Formula  Space group  System  Method  Remark  Result
grain boundary diffusion of S along the Σ5 (310)[001] symmetric tilt grain boundary in fcc Au  -  -  DFT (r2SCAN)  this method missed its lab check  segregation energy relative to the most stable site in bulk Au (negative = favourable) -0.80 eV
Ge  Fd-3m, no. 227  ordered alloy formed by replacing 1 out of every 16 Ge atoms with Sb, electrically neutral R3m cell of Ge15Sb, tensile test along [111], fully relaxed apart from the imposed strain  DFT (r2SCAN)  -  transverse strain perpendicular to the loading direction and to [1-10] at 1% tensile strain -0.3 %; transverse strain perpendicular to the loading direction and to [1-10] at 2.5% tensile strain -0.6 %; transverse strain perpendicular to the loading direction and to [1-10] at 5% tensile strain -1.0 %; transverse strain perpendicular to the loading direction and to [1-10] at 7.5% tensile strain -1.3 %; transverse strain perpendicular to the loading direction and to [1-10] at 10% tensile strain -1.6 %; transverse strain perpendicular to the loading direction and to [1-10] at 12.5% tensile strain -1.8 %
dangling bond on a germanium atom with two Ge and one O nearest neighbors, in the vicinity of the Al2O3/Ge(001) interface  -  0.3 Å into the Ge from interface 2, the lower (001) face of Ge against Al2O3, total charge 0, reaction: Ge-H + HF → Ge-F + H2  hybrid DFT (HSE06)  one path at one site in one model; the products have a lower arrangement; not checked against measurements  reverse barrier 0.65 eV
gas-phase electron-impact dissociative ionization ZnCl(NC4H8) + e⁻ → Cl⁺ + Zn(NC4H8) + 2e⁻  -  ligand: pyrrolidino  CCSD(T)//ωB97X-D3(BJ)  not checked against measurements  thermochemical onset at 0 K 17.55 eV
CaF2  Fm-3m, no. 225  La_Ca–H_i, charge 0, C4v symmetry, local vibrational mode: the 2nd highest of 2, 2-fold degenerate  RPBE at r²SCAN's lattice  -  vibrational frequency in the harmonic approximation 946 1/cm
gas-phase dissociation YCl2(OtBu) → YCl2 + OtBu  -  -  CCSD(T)//ωB97X-D3(BJ)  not checked against measurements  BDE(0 K) 5.31 eV
N2 adsorbate on Ru(0001) precovered with acetylacetonate (acac) at an areal density of 2.5 nm⁻²  -  1.59 nm² cell, acac: acetylacetonate  RPBE//rev-vdW-DF2  the same calculation in rev-vdW-DF2 missed its lab check on clean surfaces  Ead (negative = bound) -0.01 eV
amorphous In-Ga-O with In:Ga = 1:5  -  Ga atom (bonded to 4 O at 1.81 to 1.90 Å), no defects, quench #5  HSE06 on r²SCAN geometries  such values missed their lab check; a learned potential made the glass  ⁷¹Ga quadrupolar coupling constant C_Q -10.4 MHz
AlAs  -  Se_As, charge-state-specific ground-state geometry  hybrid DFT (HSE06)  not checked against measurements  relaxation volume of the defect with charge +1, electron chemical potential at the VBM 0.9 Å^3; defect relaxation volume in charge state +1 at EF = E_CBM -2.5 Å^3; strain derivative of the defect formation energy, dE_f/dε, for biaxial tension in the (001) plane, q = +1, EF at the VBM -4 meV/%; strain coefficient of the formation energy for uniaxial stress along [110], tension positive, charge state q = +1, EF = VBM -2 meV/%
SiO2 on polar GaN surfaces  -  N atom (bonded to 4 Ga at 1.87 to 1.98 Å; 2.0 Å from the defect's centre; 1.6 Å into the GaN from the interface at the Ga face (0001) of GaN) at a Ga dangling bond (backed by three N) (charge 0; spin moment 1 μB; 0.7 Å into the GaN from the interface at the Ga face (0001) of GaN) in a stack  HSE06 ΔSCF  atoms' shifts narrowly missed their lab check; one small model of the interface; the mean of any spin-split line  N 1s CLS vs. the mean BE in the defect-free GaN interior -0.61 eV
GaN(10-10) with 1 ML of OH on Ga and 1 ML of H on N (1 ML = one per top-layer atom of that element)  -  C atom (in C8H25HfN4; bonded to 3 H and N; one of 8 alike) of reacted Hf(NMe2)4 (split into C6H18HfN3 (on O) and C2H7N (with H from the slab, with no bond to the surface)), θ = 1.01 nm⁻²  r²SCAN ΔSCF on r²SCAN+rVV10 geometries  its lab check passed, but had no case like this; other products may be lower  C 1s binding energy (referenced to the vacuum level of the adsorbate-free surface, calibrated to one measured line) 289.93 eV
OH-terminated monoclinic ZrO2(-111) (4.5 bridging OH nm⁻²)  -  band of the symmetric Mo-O stretch of O bonded to Mo and Zr (one mode per cell) at the reacting site after the step O-H* + MoO2Cl2 → O-MoO2Cl* + HCl, slab model with a cell area of 1.3 nm²  rev-vdW-DF2  the product may have lower forms  d_avg of the bonds involved in the stretching mode 1.768 angstrom